First-principles data

[r2SCAN] monoclinic Li₂IrO₃ in C2/m, no. 12: theoretical density = 7.86 g/cm^3, energy relative to the most stable decomposition products = 20 meV per atom
[r2SCAN] Be3GePN5 in P-4, (311) surface (remark: may be polar): γ_surf = 2.83 J m⁻²
[r2SCAN] cubic Si₃As₂O₉ in I-43m, no. 217: elastic shear modulus = 48 GPa, Young modulus = 126 GPa
[HSE06] monoclinic KIr(SO₄)₂ in C2/m, no. 12: enthalpy of formation = -1.38 eV atom⁻¹
[r2SCAN, quasi-harmonic to first order] LuPaO4 in I41/amd: r2SCAN-calculated average linear thermal expansivity at T = 300 K = 9.6 ×10⁻⁶ K⁻¹, average linear thermal expansion coefficient from 300 to 1000 K calculated with r2SCAN = 10.7 ×10⁻⁶ K⁻¹, average Grüneisen parameter at 300 K (r2SCAN) = 2.30, constant-volume thermal pressure coefficient at 300 K from the r2SCAN functional = 6.07 MPa/K
[r2SCAN+rVV10] monoclinic Nb₅V₇O₃₀ in Pm, no. 6: compression modulus = 127 GPa
[r2SCAN] orthorhombic Ir₂Ga₂Sn in Pcca, no. 54, (112) facet: work function Φ = 4.49 eV
[HSE06] Mg4Zn4P12ON24 in R3m: calculated VBM–CBM gap = 3.82 eV
[r2SCAN] Y4ON in P21/m, (103) surface: γ_surf = 1.19 J m⁻²
[r2SCAN] hexagonal ZrTaC₂ in P6₃/mmc, no. 194: elastic shear modulus = 132 GPa, Young modulus = 343 GPa
[an optimally tuned hybrid (PBE-based, with a spin-orbit correction)] rhombohedral NaBa₂SrCdAsS₃ in R3m, no. 160: calculated optimally tuned hybrid-functional separation between the lowest direct gap and the fundamental gap = 0.02 eV
[r2SCAN+rVV10] Sc2SiTe in R-3m: elastic shear modulus = 45 GPa, Young modulus = 112 GPa
[HSE06+D3] K2BaOTe in Imma: calculated VBM–CBM gap = 2.84 eV
[r2SCAN] monoclinic Ti₇Rh₁₀Ga₃ in Cm, no. 8: atomic volume = 14.3 A^3/atom
[r2SCAN+rVV10] rhombohedral Ca₄Al₂Sb₂Te₃ in R-3m, no. 166: atomic volume = 30.1 A^3/atom
[RPBE] orthorhombic Ta₁₀PdAu₉N₈ in Pmm2, no. 25, (010) facet, slab: large: RPBE ΔE_ads(*H) = -0.27 eV, DFT-RPBE OH adsorption energy = 1.00 eV, RPBE adsorption energy of H relative to that of OH = -1.27 eV
[r2SCAN] hexagonal Ti₂C in P6₃mc, no. 186, no spin: theoretical density = 4.51 g/cm^3, cohesion energy = 6.37 eV atom⁻¹, total density of states (TDOS) at E_F = 0.876 per eV per atom
[r2SCAN] rhombohedral Ca₈PoS₇ in R-3m, no. 166: theoretical density = 3.21 g/cm^3, energy relative to the most stable decomposition products = 33 meV per atom, cohesion energy = 4.79 eV atom⁻¹
[RPA, on RPBE's structures] cubic Mg₂PdAg in Fm-3m, no. 225, (110) facet, sites: 1: RPA adsorption energy of H = -0.16 eV
[r2SCAN+D4] trigonal Sb₂Te₃ in P-3c1, no. 165: compression modulus = 24 GPa [expt.: Sb2Te3 (R-3m): bulk modulus 44.8 GPa (single crystal)]
[r2SCAN+rVV10] triclinic Sr₄Nd₄Ga₃AlO₁₆ in P1, no. 1, (010) facet, against: CdTe (remark: a learned potential puts a cut that couldn't be used 0.14 J/m² lower; 4f levels left out): ionization potential (semilocal DFT) = 6.34 eV, EA (semi-local DFT) = 2.22 eV
[r2SCAN] tetragonal ZnTh₂N₂ in I4/mmm, no. 139: enthalpy of formation = -1.34 eV atom⁻¹
[r2SCAN] hexagonal KHf₈B₁₈ in P6/mmm, no. 191: compression modulus = 211 GPa
[HSE06] monoclinic Cu₂MgGeO₄ in C2/m, no. 12: calculated lowest direct bandgap = 2.46 eV, calculated E_g (with SOC) = 2.17 eV